Task: estimate the HSE06 on r2SCAN geometries result for the P-4m2 phase of InAlP2 in which silicon substitutes for 12.5% of the aluminum atoms (1.4×10²¹ dopants per cm³) (ordered alloy, periodic dopants in charge state q = 0, undoped lattice parameters from r2SCAN, w/o SOC) (remark: this method missed its lab check; the sampled k-points may miss some valleys).
Answer: optical mass of the pristine host at the same free-electron density with compensating jellium 0.430 m0 and unscreened Drude plasma energy with the dopants replaced by jellium at the same free-electron density 2.09 eV

Task: estimate the LAK on r2SCAN geometries result for BP (F-43m) with 3.12% of the B atoms replaced by Sn (1.3×10²¹ cm⁻³) (periodic charge-neutral doping, pristine r2SCAN lattice constants, SOC not included) (remark: the same calculation in HSE06 missed its lab check).
Answer: Drude effective mass of the dopant-free host with as many conduction electrons, modelled with rigid bands 0.416 m0 and unscreened plasma energy E_p for an equal density of conduction electrons in the frozen band structure of the undoped crystal 2.11 eV

Task: estimate the LAK on r2SCAN geometries result for P4̅m2 InAlP2 with Te at 1.4×10²¹ cm⁻³ on 6.25% of P sites (ordered alloy, periodic dopants in charge state q = 0, undoped lattice parameters from r2SCAN, w/o SOC) (remark: the same calculation in HSE06 missed its lab check; the sampled k-points may miss some valleys).
Answer: optical mass of the pristine host at the same free-electron density with compensating jellium 0.490 m0 and unscreened Drude plasma energy with the dopants replaced by jellium at the same free-electron density 1.96 eV

Q: What does TASK on r2SCAN geometries give for heavily doped GaP (F-43m) with 1.56% substitution of Ga by Si ([Si] = 3.9×10²⁰ cm⁻³) (periodic charge-neutral doping, pristine r2SCAN lattice constants, SOC not included) (remark: the same calculation in HSE06 missed its lab check; the sampled k-points may miss some valleys)?
A: The optical mass of the pristine host at the same free-electron density with compensating jellium is 0.359 m0 and the unscreened Drude plasma energy with the dopants replaced by jellium at the same free-electron density is 1.22 eV.